r2SCAN+rVV10 gives tetragonal intermetallic PtCu2 in I4/mmm a density of states within about 0.2 eV of the Fermi level of 0.343 states/eV per atom and a mean Fermi velocity of 8.463 10⁵ m/s.
vdW-DF3-opt2 gives β-molybdenum monoboride in Cmcm (+3.6% (100) biaxial strain) a density of states within about 0.2 eV of the Fermi level of 0.491 states/eV per atom, a mean Fermi velocity of 5.531 10⁵ m/s, an energy relative to the unstrained cell of 46.47 meV/atom and a mean in-plane stress, positive in tension of 19.32 GPa.